| crystal | space group | system | functional | remark | transition level ε(+1/+2) measured from the VBM [eV] | transition level ε(+1/+2) measured down from the CBM [eV] | transition level ε(0/+1) measured from the VBM [eV] | transition level ε(0/+1) measured down from the CBM [eV] |
|---|---|---|---|---|---|---|---|---|
| wurtzite CdS | #186 | Sn atom occupying a S lattice site (Sn$_\text{S}$) | r²SCAN+rVV10 with HSE06 band edges | a charge may not be stable | 1.20 | 1.03 | 1.33 | 0.90 |